When LiH [R3m] (-4.5% biaxial strain in the (0001) plane, other dimensions held) is calculated with r2SCAN+D4, the calculated band gap is 3.8 eV.
When YAlO3 [Pnma] is calculated with HSE06, the calculated band gap is 7.4 eV.
We ran DD-r2SCANH on ZnCdGeSe4 [I-4] and found that its calculated band gap is 2.9 eV.
We ran HISS on delafossite YCuO2 [R-3m] (-2% uniaxial strain along [11-20]) and found that its calculated band gap is 4.4 eV. As measured, unstrained YCuO2 (phase not stated) has an optical gap of 3.5 eV.